First-principles data

cubic RuPtZnAl(110) slab (F-43m, No. 216), 4.2 Å film
functional: DFT (PBEsol)
density of states within about 0.2 eV of the Fermi energy: 0.995 states/eV per atom

trigonal YZr3C2S2 (P3m1, No. 156)
functional: r2SCAN meta-GGA
density of states within about 0.2 eV of the Fermi energy: 0.354 states/eV per atom